Computed values

crystal; case; functional; remark; segregation energy at the most stable site, relative to an interstitial site in bulk TiN (negative = favourable) [eV]
interstitial Al at the Σ5 (210)[001] symmetric tilt grain boundary in rock-salt TiN; one solute atom per 0.80 nm²; r2SCAN meta-GGA; not checked against measurements; -7.36